PET-OMat-S (machine-learned potential) predicts that KCoO2 (P63/mmc) (remark: without LO-TO splitting) has a highest phonon wavenumber at q = 0 (without LO–TO splitting) of 580 1/cm.

GGA-PBEsol gives VMnIrNi (Pmmm) (remark: doubtful; without LO-TO splitting) a highest phonon wavenumber at q = 0 (without LO–TO splitting) of 267 1/cm.